First-principles data

When Ba3Sc2MoO9 (space group P-3m1) is calculated with r2SCAN meta-GGA, the rms displacement along one axis at 298 K (Ba) is 0.079 Å, the rms displacement along one axis at 298 K (Sc) is 0.062 Å, the rms displacement along one axis at 298 K (Mo) is 0.054 Å and the rms displacement along one axis at 298 K (O) is 0.089 Å.

When Gd2MoO6 (space group I4_1/acd) is calculated with r2SCAN meta-GGA, the rms displacement along one axis at 298 K (Gd) is 0.069 Å, the rms displacement along one axis at 298 K (Mo) is 0.086 Å and the rms displacement along one axis at 298 K (O) is 0.096 Å.